Computed values

formula, symmetry, functional, result
LiRh3Si2, P-3m1, r2SCAN meta-GGA, field gradient Vzz (Li) -0.03 ×10²¹ V/m²; field gradient Vzz (Si) 1.42 ×10²¹ V/m²; field gradient's asymmetry (Si) 0.00
InRh3V2, P4/mmm, r2SCAN meta-GGA, reflectance (450 nm) 60 %; reflectance (550 nm) 58 %; reflectance (633 nm) 60 %; reflectance (650 nm) 60 %
MnNiIrGa, I-4m2, r2SCAN meta-GGA, mean Bader charge (Mn) 0.84 e; mean Bader charge (Ni) -0.13 e; mean Bader charge (Ir) -1.23 e; mean Bader charge (Ga) 0.52 e
AgCu7, Fm-3m, r2SCAN meta-GGA, mean Bader charge (Cu) 0.03 e; mean Bader charge (Ag) -0.18 e
NiAsSe, Pca21, r2SCAN meta-GGA, "electrons per atom (filled shells, Se 4p) 4.4; band centre from the Fermi level (filled shells, Se 4p) -4.35 eV"
Mn2Pt5Zn, Pbam, r2SCAN meta-GGA, states at the Fermi level per eV per atom of its element (Mn 3d) 0.16; states at the Fermi level per eV per atom of its element (Pt 5d) 0.43; states at the Fermi level per eV per atom of its element (Zn 3d) 0.008
Ba6NiPt2, C2/m, r2SCAN+rVV10, interband ε2 (3 eV) 3.9; interband ε2 (5 eV) 3.8
PtSbTe, Pmn21, r2SCAN+rVV10, energy of formation -0.41 eV/atom
Al2CuFe2, R-3m, r2SCAN meta-GGA, "electrons per atom (filled shells, Fe 3d) 6.8; band centre from the Fermi level (filled shells, Fe 3d) -2.41 eV; electrons per atom (filled shells, Cu 3d) 9.7; band centre from the Fermi level (filled shells, Cu 3d) -4.00 eV; electrons per atom (filled shells, Al 3p) 2.6; band centre from the Fermi level (filled shells, Al 3p) -4.11 eV"
Ba2MgP2, Ibam, r2SCAN+rVV10 shifted to the HSE06 gap, calculated onset above band gap 0.06 eV; onset of direct absorption at 10 per μm 2.42 eV; direct absorption at 589 nm 4.7 per μm; efficiency of an ideal solar cell 0.5 μm thick by direct absorption 29.4 %
Cr5Ir6W, P2/m, r2SCAN meta-GGA, energy of formation -0.26 eV/atom
KNiO4P, Pna21, r2SCAN+U, bulk over shear modulus 2.03; longitudinal sound speed 5.47 km/s; transverse sound speed 2.99 km/s; mean sound speed 3.33 km/s; Debye temperature 411 K; minimum lattice thermal conductivity 1.1 W/(m K)